DFT results

Calculations on a single layer of Ga2Se3 adopting an α-In2Se3-type lattice (uniform polarization reversal at fixed lattice) with r²SCAN+rVV10 (remark: not checked against measurements) yield a switching barrier of 42.11 meV per 5-atom cell. Calculations on a single layer of In2S3 adopting an α-In2Se3-type lattice (under +4% biaxial strain, homogeneous polarization switching with fixed lattice constants) with HSE06 on r²SCAN+rVV10 geometries (remark: not checked against measurements; not at this method's own saddle) yield a switching barrier of 145.78 meV per 5-atom cell. With LDA, we obtain for monolayer In2Se3 with the α-In2Se3-type structure (under +4% biaxial strain, homogeneous polarization switching with fixed lattice constants) (remark: not checked against measurements) a switching barrier of 82.84 meV per 5-atom cell. With LDA, we obtain for a single layer of Ga2S3 adopting an α-In2Se3-type lattice (under +4% biaxial strain, homogeneous polarization switching with fixed lattice constants) (remark: not checked against measurements) a switching barrier of 76.85 meV per 5-atom cell.